DFT results

Within HISS, interstitial O near the interface of amorphous HfO2 on amorphous In2O3 (6.8 Å into the amorphous In2O3 from interface 1, bonded to 1 In + 2 O at charge +2, bonded to 4 In at charge -2) (remark: one site in one model; one charge is only metastable; the glass itself may hold the carrier; includes a wider rearrangement of the stack; the defect moves or rebonds away from this site; not converged with the cell's size; its depth differs with its charge; the same calculation in HSE06 missed its lab check) is found to have a (0/-1) charge transition level above the VBM of amorphous In2O3 of 3.51 eV.